Computed values

1. Rh(hfac)(CO)2* → Rh(hfac)(CO)* + CO* step on a rhodium(111) surface precovered with 11.4 aluminum atoms per nm², 1.57 nm² cell, hfac: hexafluoroacetylacetonate: harmonic transition-state theory on rev-vdW-DF2 (remark: this method missed its lab check on clean surfaces' barriers; the surface itself rearranges; it may split as it lands; the layer has a lower arrangement that the search missed; the search may have missed a lower arrangement of the layer; may be too fast, as any rise to the separated fragments isn't counted) log10 of the forward rate coefficient in s⁻¹ at 200 °C 6.6, log10 of the forward rate coefficient in s⁻¹ at 300 °C 7.6, log10 of the forward rate coefficient in s⁻¹ at 400 °C 8.4
2. reaction IrCp(CO)2* + H* → Ir(CO)2* + CpH* on Ir(111): harmonic transition-state theory on optB88-vdW//rev-vdW-DF2 (remark: the same calculation in rev-vdW-DF2 missed its lab check on barriers; an adsorbate's ring lies on the surface, and has nearly left its metal; the saddle is only one stage's, and another may be higher; a lower path, on which other bonds change too, may exist; DFT didn't follow the whole path) log10(kf/s⁻¹) at 200 °C, per site at unit coverages 1.4, log10(kf/s⁻¹) at 300 °C, per site at unit coverages 3.6, log10(kf/s⁻¹) at 400 °C, per site at unit coverages 5.0
3. H2O* → OH* + H* on Ru(0001) at a MeCp precoverage of 1.9 nm⁻², 1.59 nm² surface supercell: harmonic transition-state theory on optB88-vdW//rev-vdW-DF2 (remark: the same calculation in rev-vdW-DF2 missed its lab check on clean surfaces' barriers) log10 of the forward rate coefficient in s⁻¹ at 200 °C 7.2, log10 of the forward rate coefficient in s⁻¹ at 300 °C 8.1, log10 of the forward rate coefficient in s⁻¹ at 400 °C 8.8, log10 kb (s⁻¹ per site, unit coverages) at 300 °C 2.5
4. Cl-transfer step from adsorbed MoOCl3 to the Mo(321) surface, MoOCl3* → MoOCl2* + Cl*: harmonic transition-state theory on RPBE//rev-vdW-DF2 (remark: it probably has a faster way to split; no saddle, as the path falls straight to the products) log10 of the forward rate coefficient in s⁻¹ at 200 °C 11.5, log10 of the forward rate coefficient in s⁻¹ at 300 °C 11.7, log10 kb (s⁻¹ per site, unit coverages) at 300 °C 3.6
5. reaction Mo(Cp)* → Mo* + (Cp)* on Mo/Si-terminated tetragonal MoSi2(110): harmonic transition-state theory on RPBE//rev-vdW-DF2 (remark: DFT didn't follow the whole path) log10 of the forward rate coefficient in s⁻¹ at 200 °C -15.6, log10 of the forward rate coefficient in s⁻¹ at 300 °C -10.8, log10 of the forward rate coefficient in s⁻¹ at 400 °C -7.5, log10 kb (s⁻¹ per site, unit coverages) at 300 °C 10.3
6. reaction Co(tmeda)Cl2* → Co(CH3N(CH3)CH2CHN(CH3)CH3)Cl2* + H* on Si-terminated CoSi2(111) precovered with 8.1 Cl per nm², 1.49 nm² cell, tmeda: tetramethylethylenediamine: harmonic transition-state theory on RPBE//rev-vdW-DF2 (remark: the surface itself rearranges; the barrier may be far too high, as the path may not begin at the reactant's lowest pose; may be too fast, as any rise to the separated fragments isn't counted) log10 of the forward rate coefficient in s⁻¹ at 200 °C -21.2, log10 of the forward rate coefficient in s⁻¹ at 300 °C -15.2, log10 of the forward rate coefficient in s⁻¹ at 400 °C -11.0
7. F-transfer step from adsorbed BF3 to the Pt(111) surface, BF3* → BF2* + F*: harmonic transition-state theory on rev-vdW-DF2 (remark: this method missed its lab check on barriers) log10 of the forward rate coefficient in s⁻¹ at 200 °C -2.9, log10 of the forward rate coefficient in s⁻¹ at 300 °C -0.4, log10 of the forward rate coefficient in s⁻¹ at 400 °C 1.3, log10 kb (s⁻¹ per site, unit coverages) at 300 °C 11.1, log10 of the probability of reaction per surface impingement from the gas at 300 °C -13.4
8. reaction Mo((CH3)3CN)2(N(CH3)2)2* → Mo((CH3)3CN)2(CH3NCH2)(N(CH3)2)* + H* on Si-terminated Mo5Si3(110): harmonic transition-state theory on rev-vdW-DF2 (remark: this method missed its lab check on barriers) log10 of the forward rate coefficient in s⁻¹ at 200 °C 2.1, log10 of the forward rate coefficient in s⁻¹ at 300 °C 3.6, log10 of the forward rate coefficient in s⁻¹ at 400 °C 4.6, log10 kb (s⁻¹ per site, unit coverages) at 300 °C 3.3, log10 of the probability of reaction per surface impingement from the gas at 300 °C -0.4
9. surface dissociation step Hf(NH)Br4* + * → Hf(NH)Br3* + Br* on Hf/N-terminated HfN(100): harmonic transition-state theory on RPBE//rev-vdW-DF2 log10 of the forward rate coefficient in s⁻¹ at 200 °C 8.5, log10 of the forward rate coefficient in s⁻¹ at 300 °C 9.2, log10 of the forward rate coefficient in s⁻¹ at 400 °C 9.7, log10 kb (s⁻¹ per site, unit coverages) at 300 °C 3.6
10. the reaction Cu(CH3NC(CH2)NCH3)* → Cu* + CH3NC(CH2)NCH3* on Al/Cu-terminated θ-CuAl2(101): harmonic transition-state theory on rev-vdW-DF2 (remark: this method missed its lab check on barriers; the saddle has no imaginary mode on a rigid slab) log10 of the forward rate coefficient in s⁻¹ at 200 °C 8.4, log10 of the forward rate coefficient in s⁻¹ at 300 °C 9.2, log10 of the forward rate coefficient in s⁻¹ at 400 °C 9.8, log10 kb (s⁻¹ per site, unit coverages) at 300 °C 8.1
11. cyclo[C(CHCH2)CCHCHCH]* -> cyclo[C(CHCH2)CCCHCH]* + H* on Al-terminated NiAl(100): harmonic transition-state theory on r2SCAN+rVV10//rev-vdW-DF2 (remark: the same calculation in rev-vdW-DF2 missed its lab check on barriers) log10 of the forward rate coefficient in s⁻¹ at 200 °C -0.1, log10 of the forward rate coefficient in s⁻¹ at 300 °C 2.3, log10 of the forward rate coefficient in s⁻¹ at 400 °C 3.9, log10 kb (s⁻¹ per site, unit coverages) at 300 °C 0.3
12. the reaction CHNH* → CNH* + H* on Al-terminated D023-ZrAl3(110): harmonic transition-state theory on optB88-vdW//rev-vdW-DF2 (remark: the same calculation in rev-vdW-DF2 missed its lab check on barriers; a much lower path may exist) log10 of the forward rate coefficient in s⁻¹ at 200 °C -0.2, log10 of the forward rate coefficient in s⁻¹ at 300 °C 2.2, log10 of the forward rate coefficient in s⁻¹ at 400 °C 3.9, log10 kb (s⁻¹ per site, unit coverages) at 300 °C 7.4
13. the reaction WOCl4* → WOCl3* + Cl* on Si-terminated tetragonal WSi2(112) precovered with 7.2 H per nm², 1.24 nm² cell: harmonic transition-state theory on optB88-vdW//rev-vdW-DF2 (remark: the same calculation in rev-vdW-DF2 missed its lab check on clean surfaces' barriers; the layer rearranges into a higher form than its reference, and a lower one may exist; DFT didn't follow the whole path; may be too fast, as any rise to the separated fragments isn't counted) log10 of the forward rate coefficient in s⁻¹ at 200 °C 4.8, log10 of the forward rate coefficient in s⁻¹ at 300 °C 6.3, log10 of the forward rate coefficient in s⁻¹ at 400 °C 7.3
14. the reaction AlH3(N(CH3)3)* → AlH2(N(CH3)3)* + H* on Al-terminated RuAl(100) precovered with 13.0 F per nm², 1.07 nm² cell: harmonic transition-state theory on RPBE//rev-vdW-DF2 (remark: the layer rearranges into a higher form than its reference, and a lower one may exist; an adsorbed state may be short-lived; the surface itself rearranges; no saddle, as the path falls straight to the products; may be too fast, as any rise to the separated fragments isn't counted) log10 of the forward rate coefficient in s⁻¹ at 200 °C 13.0, log10 of the forward rate coefficient in s⁻¹ at 300 °C 13.1, log10 of the forward rate coefficient in s⁻¹ at 400 °C 13.1
15. reaction ZrCp2Cl2* → ZrCp2Cl* + Cl* on Si-terminated ZrSi2(021) (axes c < a < b): harmonic transition-state theory on rev-vdW-DF2 (remark: this method missed its lab check on barriers; DFT didn't follow the whole path) log10 of the forward rate coefficient in s⁻¹ at 200 °C 9.5, log10 of the forward rate coefficient in s⁻¹ at 300 °C 10.0, log10 of the forward rate coefficient in s⁻¹ at 400 °C 10.4, log10 kb (s⁻¹ per site, unit coverages) at 300 °C 6.8, log10 of the probability of reaction per surface impingement from the gas at 300 °C 0.0
16. reaction Si3H8* → SiH3SiH2* + SiH3* on Ni-terminated δ-Ni2Si(100) (axes b < a < c) precovered with 5.7 CO per nm², 1.05 nm² surface supercell: harmonic transition-state theory on r2SCAN+rVV10//rev-vdW-DF2 (remark: the same calculation in rev-vdW-DF2 missed its lab check on clean surfaces' barriers; the layer rearranges into a higher form than its reference, and a lower one may exist; it may split as it lands; the barrier may be too high, as the path starts above the reactants' lowest state) log10 of the forward rate coefficient in s⁻¹ at 200 °C 1.7, log10 of the forward rate coefficient in s⁻¹ at 300 °C 3.4, log10 of the forward rate coefficient in s⁻¹ at 400 °C 4.6